Calculated properties

P21/c Hf<sub>0.5</sub>Zr<sub>0.5</sub>O<sub>2</sub> co-doped with 3.12% La on the cation sublattice and 1.56% F on the anion sublattice, zero stress, one Zr<sub>16</sub>Hf<sub>15</sub>LaO<sub>63</sub>F special quasirandom structure (SQS) by DFT (r2SCAN) (remark: not checked against measurements) => shortest edge of the pseudocubic cell 5.159 Å, middle edge of the pseudocubic cell 5.220 Å, longest edge of the pseudocubic cell 5.330 Å
indium and niobium co-doped HfO<sub>2</sub>, antipolar orthorhombic phase (Pbca), at 6.25% and 6.25% of cation sites, respectively, zero stress, one Hf<sub>28</sub>In<sub>2</sub>Nb<sub>2</sub>O<sub>64</sub> special quasirandom structure (SQS) by DFT (LDA) (remark: not checked against measurements) => shortest edge of the pseudocubic cell 4.947 Å, middle edge of the pseudocubic cell 5.002 Å, longest edge of the pseudocubic cell 5.174 Å
tetragonal (P42/nmc) HfO2 with La on 6.25% of the cation sites, compensating vacancies on 1.56% of the O sites and uncompensated vacancies on 1.56% of the O sites, stress-free, one quasi-random Hf30La2O62 cell by DFT (r2SCAN) (remark: not checked against measurements; the tetragonal cell is distorted, and is tetragonal only on average) => shortest edge of the pseudocubic cell 5.124 Å, middle edge of the pseudocubic cell 5.125 Å, longest edge of the pseudocubic cell 5.168 Å
t-Hf<sub>0.5</sub>Zr<sub>0.5</sub>O<sub>2</sub>:Zn (P42/nmc) with 3.12% Zn on the cation sublattice and 1.56% charge-compensating V_O on the O sublattice, in-plane lattice fixed to the polar phase's (111) plane at 0% biaxial strain, most stable orientation of this phase, one Zr<sub>16</sub>Hf<sub>15</sub>ZnO<sub>63</sub> special quasirandom structure by DFT (LDA) (remark: not checked against measurements) => shortest edge of the pseudocubic cell 5.019 Å, middle edge of the pseudocubic cell 5.019 Å, longest edge of the pseudocubic cell 5.112 Å
monoclinic (P21/c) HfO2 with La on 12.5% of the cation sites and compensating vacancies on 3.12% of the O sites, clamped to the polar phase's (001) plane at 0% biaxial strain, in its own lowest orientation, one quasi-random Hf28La4O62 cell by r2SCAN+rVV10 (remark: not checked against measurements) => shortest edge of the pseudocubic cell 5.094 Å, middle edge of the pseudocubic cell 5.269 Å, longest edge of the pseudocubic cell 5.328 Å
t-ZrO<sub>2</sub>:La (P42/nmc) with 6.25% La on the cation sublattice and 1.56% charge-compensating V_O on the O sublattice, in-plane lattice fixed to the polar phase's (001) plane at -1% biaxial strain, most stable orientation of this phase, one Zr<sub>30</sub>La<sub>2</sub>O<sub>63</sub> special quasirandom structure by DFT (LDA) (remark: not checked against measurements) => shortest edge of the pseudocubic cell 4.991 Å, middle edge of the pseudocubic cell 5.082 Å, longest edge of the pseudocubic cell 5.187 Å
Sc:Hf<sub>0.5</sub>Zr<sub>0.5</sub>O<sub>2</sub> in the antipolar Pbca phase, 6.25 cation% Sc, with compensating V_O on 1.56% of O sites, in-plane lattice fixed to the polar phase's (001) plane at +1% biaxial strain, most stable orientation of this phase, one Hf<sub>15</sub>Zr<sub>15</sub>Sc<sub>2</sub>O<sub>63</sub> special quasirandom structure by DFT (LDA) (remark: not checked against measurements) => shortest edge of the pseudocubic cell 4.936 Å, middle edge of the pseudocubic cell 5.046 Å, longest edge of the pseudocubic cell 5.239 Å
Ce-doped t-ZrO<sub>2</sub> (P42/nmc, 3.12% Ce on cation sites), zero stress, one Zr<sub>31</sub>CeO<sub>64</sub> special quasirandom structure (SQS) by DFT-PBEsol => shortest edge of the pseudocubic cell 5.080 Å, middle edge of the pseudocubic cell 5.080 Å, longest edge of the pseudocubic cell 5.185 Å
Mg:Hf<sub>0.5</sub>Zr<sub>0.5</sub>O<sub>2</sub> in the antipolar Pbca phase, 3.12 cation% Mg, with compensating V_O on 1.56% of O sites, in-plane lattice fixed to the polar phase's (001) plane at 0% biaxial strain, most stable orientation of this phase, one Zr<sub>16</sub>Hf<sub>15</sub>MgO<sub>63</sub> special quasirandom structure by DFT (r2SCAN) (remark: not checked against measurements) => shortest edge of the pseudocubic cell 5.049 Å, middle edge of the pseudocubic cell 5.079 Å, longest edge of the pseudocubic cell 5.258 Å
t-Hf<sub>0.5</sub>Zr<sub>0.5</sub>O<sub>2</sub>:La (P42/nmc) with 6.25% La on the cation sublattice and 1.56% charge-compensating V_O on the O sublattice, zero stress, one Hf<sub>15</sub>Zr<sub>15</sub>La<sub>2</sub>O<sub>63</sub> special quasirandom structure (SQS) by DFT-PBEsol (remark: not checked against measurements; the tetragonal cell is distorted, and is tetragonal only on average) => shortest edge of the pseudocubic cell 5.105 Å, middle edge of the pseudocubic cell 5.113 Å, longest edge of the pseudocubic cell 5.182 Å
Ca:ZrO<sub>2</sub> in the antipolar Pbca phase, 3.12 cation% Ca, with compensating V_O on 1.56% of O sites, in-plane lattice fixed to the polar phase's (111) plane at +3% biaxial strain, most stable orientation of this phase, one Zr<sub>31</sub>CaO<sub>63</sub> special quasirandom structure by r2SCAN+rVV10 (remark: not checked against measurements) => shortest edge of the pseudocubic cell 5.121 Å, middle edge of the pseudocubic cell 5.158 Å, longest edge of the pseudocubic cell 5.335 Å
Ce-doped t-ZrO<sub>2</sub> (P42/nmc, 6.25% Ce on cation sites), in-plane lattice fixed to the polar phase's (001) plane at -1% biaxial strain, most stable orientation of this phase, one Zr<sub>30</sub>Ce<sub>2</sub>O<sub>64</sub> special quasirandom structure by r2SCAN+rVV10 (remark: not checked against measurements) => shortest edge of the pseudocubic cell 5.037 Å, middle edge of the pseudocubic cell 5.121 Å, longest edge of the pseudocubic cell 5.236 Å
antipolar orthorhombic (Pbca) HfO2 with Gd on 6.25% of the cation sites, Ce on 3.12% of the cation sites and compensating vacancies on 1.56% of the O sites, stress-free, one quasi-random Hf29Gd2CeO63 cell by r2SCAN+rVV10 (remark: not checked against measurements) => shortest edge of the pseudocubic cell 5.036 Å, middle edge of the pseudocubic cell 5.102 Å, longest edge of the pseudocubic cell 5.245 Å
Pbca-Hf<sub>0.5</sub>Zr<sub>0.5</sub>O<sub>2</sub> (antipolar orthorhombic polymorph), in-plane lattice fixed to the polar phase's (111) plane at -1% biaxial strain, most stable orientation of this phase, one Hf<sub>16</sub>Zr<sub>16</sub>O<sub>64</sub> special quasirandom structure by DFT-PBEsol (remark: not checked against measurements) => shortest edge of the pseudocubic cell 4.997 Å, middle edge of the pseudocubic cell 5.041 Å, longest edge of the pseudocubic cell 5.215 Å
monoclinic (P21/c) Hf0.5Zr0.5O2 with La on 6.25% of the cation sites, Ge on 3.12% of the cation sites and compensating vacancies on 1.56% of the O sites, stress-free, one quasi-random Zr15Hf14La2GeO63 cell by DFT (r2SCAN) (remark: not checked against measurements) => shortest edge of the pseudocubic cell 5.163 Å, middle edge of the pseudocubic cell 5.204 Å, longest edge of the pseudocubic cell 5.355 Å
tetragonal polymorph of ZrO<sub>2</sub> (P42/nmc), film constrained in plane to the (101) net of the polar phase, biaxially strained by -2%, in its own energetically favored orientation by r2SCAN+rVV10 (remark: not checked against measurements) => shortest edge of the pseudocubic cell 4.960 Å, middle edge of the pseudocubic cell 5.106 Å, longest edge of the pseudocubic cell 5.214 Å
antipolar orthorhombic (Pbca) ZrO2 with Ba on 3.12% of the cation sites and compensating vacancies on 1.56% of the O sites, clamped to the polar phase's (001) plane at +1% biaxial strain, in its own lowest orientation, one quasi-random Zr31BaO63 cell by DFT (LDA) (remark: not checked against measurements) => shortest edge of the pseudocubic cell 4.959 Å, middle edge of the pseudocubic cell 5.067 Å, longest edge of the pseudocubic cell 5.284 Å
polar orthorhombic (Pca21) Hf0.5Zr0.5O2 with Al on 6.25% of the cation sites and compensating vacancies on 1.56% of the O sites, clamped to the polar phase's (001) plane at -3% biaxial strain, in its own lowest orientation, one quasi-random Hf15Zr15Al2O63 cell by DFT (LDA) (remark: not checked against measurements) => shortest edge of the pseudocubic cell 4.828 Å, middle edge of the pseudocubic cell 5.023 Å, longest edge of the pseudocubic cell 5.238 Å
Al:HfO<sub>2</sub> in the antipolar Pbca phase, 12.5 cation% Al, with compensating V_O on 3.12% of O sites, zero stress, one Hf<sub>28</sub>Al<sub>4</sub>O<sub>62</sub> special quasirandom structure (SQS) by DFT-PBEsol (remark: not checked against measurements) => shortest edge of the pseudocubic cell 4.961 Å, middle edge of the pseudocubic cell 5.017 Å, longest edge of the pseudocubic cell 5.162 Å
P42/nmc Hf<sub>0.5</sub>Zr<sub>0.5</sub>O<sub>2</sub> containing 6.25 cation% Al, 6.25 cation% Y and compensating vacancies on 3.12% of O sites, zero stress, one Hf<sub>14</sub>Zr<sub>14</sub>Al<sub>2</sub>Y<sub>2</sub>O<sub>62</sub> special quasirandom structure (SQS) by r2SCAN+rVV10 (remark: not checked against measurements; the tetragonal cell is distorted, and is tetragonal only on average) => shortest edge of the pseudocubic cell 5.091 Å, middle edge of the pseudocubic cell 5.098 Å, longest edge of the pseudocubic cell 5.146 Å
monoclinic ZrO<sub>2</sub> (P21/c) alloyed with Ti at 12.5% of the metal sites, in-plane lattice fixed to the polar phase's (001) plane at 0% biaxial strain, most stable orientation of this phase, one Zr<sub>28</sub>Ti<sub>4</sub>O<sub>64</sub> special quasirandom structure by DFT (LDA) (remark: not checked against measurements) => shortest edge of the pseudocubic cell 4.971 Å, middle edge of the pseudocubic cell 5.186 Å, longest edge of the pseudocubic cell 5.197 Å
Gd-doped m-HfO<sub>2</sub> (P21/c), 6.25 cat% Gd, with 1.56% compensating O vacancies, in-plane lattice fixed to the polar phase's (001) plane at -3% biaxial strain, most stable orientation of this phase, one Hf<sub>30</sub>Gd<sub>2</sub>O<sub>63</sub> special quasirandom structure by DFT-PBEsol (remark: not checked against measurements) => shortest edge of the pseudocubic cell 4.885 Å, middle edge of the pseudocubic cell 5.090 Å, longest edge of the pseudocubic cell 5.430 Å
Sr/Mo co-substituted ZrO<sub>2</sub> (monoclinic, P21/c) with cation fractions of 6.25% and 6.25%, respectively, zero stress, one Zr<sub>28</sub>Sr<sub>2</sub>Mo<sub>2</sub>O<sub>64</sub> special quasirandom structure (SQS) by r2SCAN+rVV10 (remark: not checked against measurements) => shortest edge of the pseudocubic cell 5.145 Å, middle edge of the pseudocubic cell 5.261 Å, longest edge of the pseudocubic cell 5.287 Å
Y/Ta co-doped tetragonal ZrO<sub>2</sub> (P42/nmc) with 3.12% Y and 3.12% Ta on the cation sites, zero stress, one Zr<sub>30</sub>YTaO<sub>64</sub> special quasirandom structure (SQS) by DFT (LDA) (remark: not checked against measurements) => shortest edge of the pseudocubic cell 5.034 Å, middle edge of the pseudocubic cell 5.040 Å, longest edge of the pseudocubic cell 5.113 Å